Formula; Space group; Theory; Volume per atom [Å³/atom]
trigonal Sb₂Te₅; P-3m1; rev-vdW-DF2; 31.8
monoclinic Ba₂LaLuGa₂O₈; P2₁; DFT-r2SCAN; 14.4
hexagonal InGa₃N₄; P6₃mc; DFT-r2SCAN; 12.3
rhombohedral Sc₂PS; R-3m; DFT-PBEsol; 17.6
monoclinic Ba₃MgTe₂S₃; P2₁; r2SCAN+rVV10; 30.7
tetragonal NH₄In₈(PH₄)I₁₀; P-4; r2SCAN+rVV10; 27.2
hexagonal WMn₂; P6₃/mmc; DFT-r2SCAN; 13.2
monoclinic Na₂ZnPbSn₄; Cc; DFT-r2SCAN; 29.0